Simulation summary

When tungsten molybdenum telluride (WMoTe₄) (Pmma, #51) is calculated with DFT (r2SCAN) (remark: doubtful), the hole mass (harmonic mean over directions) is 0.597 m_e. When BaSrZrTiO₆ (F4̄3m, #216) is calculated with DFT (r2SCAN) (remark: doubtful), the hole mass (harmonic mean over directions) is 1.243 m_e. When scandium aluminum indium nitride (Sc₄AlInN₆) (Cm, #8) is calculated with vdW-DF-cx, the hole mass (harmonic mean over directions) is 0.445 m_e and the energy of mixing from Sc5InN6 and Al5InN6 in the C2/m structure is 34.30 meV/atom. When ScAl3Ga4O12 (R3) is calculated with DFT (PBEsol), the hole mass (harmonic mean over directions) is 1.937 m_e and the energy of mixing from AlGaO3 and ScGaO3 in the R-3 structure is 20.64 meV/atom. We ran PW91 on indium scandium gallium oxide (In₂ScGaO₆) (R3, #146) (remark: doubtful) and found that its hole mass (harmonic mean over directions) is 1.910 m_e. We ran DFT (PBE) on Sn₂GeSi₃N₈ (Pm, #6) (remark: doubtful) and found that its hole mass (harmonic mean over directions) is 2.161 m_e. When SiCO₄ (C222₁, #20) is calculated with DFT (PBE), the hole mass (harmonic mean over directions) is 2.007 m_e, the shear modulus (Hill average) is 64.46 GPa, the Young's modulus (Hill average) is 138.6 GPa, the Poisson's ratio (Hill average) is 0.075 and the longitudinal speed of sound in a polycrystal is 7.172 km/s. When an ultrathin sheet of Ge₂CO₂ (I4̄m2, #119) (N = 4 layers) is calculated with DFT (LDA) (remark: doubtful), the hole mass (harmonic mean over directions) is 0.507 m_e. When RbBaI3 (Pnma) is calculated with DFT (PBEsol), the hole mass (harmonic mean over directions) is 0.924 m_e. When an ultrathin sheet of rhombohedral CrCl₃ (1L nanosheet) is calculated with rev-vdW-DF2, the hole mass (harmonic mean over directions) is 3.190 m_e and the largest spin moment on one atom is 2.843 μB. When a sheet of ZrSn3Se8 (P-3m1) (1 layer) is calculated with revTPSS, the hole mass (harmonic mean over directions) is 0.357 m_e. We ran r2SCAN+rVV10 on Ga₃AlN₃P (Cm, #8) (remark: doubtful) and found that its hole mass (harmonic mean over directions) is 0.376 m_e.